{"compound": "MgGeZn2S2O2", "space_group": "Pmm2", "method": "MACE-MPA-0 (machine-learned potential)", "remark": "doubtful: the cell and its end members may not have kept one structure", "ΔH_mix relative to MgGeZn2O4 (Pmm2) and MgGeZn2S4 (Pmm2) [meV atom⁻¹]": 32.25}
{"compound": "MgGeZn2SO3", "space_group": "Pmm2", "method": "MACE-MPA-0 (machine-learned potential)", "remark": "doubtful: the cell and its end members may not have kept one structure", "ΔH_mix relative to MgGeZn2O4 (Pmm2) and MgGeZn2S4 (Pmm2) [meV atom⁻¹]": 34.85}